DFT results

Ga$_4$AlAs$_2$Sb$_3$ (Imm2) | HISS | calculated smallest direct gap: 1.157 eV | hole mass (harmonic mean over directions): 0.149 m_e
HfSn2S6 (P-3m1) | vdW-DF-cx | calculated smallest direct gap: 1.615 eV